Computed values

PBEsol predicts that the band of the Si-O stretch of OH bonded to Si (mixed with the motion of the slab's own bonds; the higher in wavenumber of 2 such; one mode per cell) at the reacting site after the step O-H* + MoOCl4 → O-MoOCl3* + HCl on α-cristobalite SiO$_{2}$(101) with a single-silanol density of 4.9 nm⁻² (1.6 nm² surface cell) (remark: such values missed their lab check in r2SCAN+rVV10; the product may have lower forms) has a vibrational frequency in the harmonic approximation of 961 cm^-1.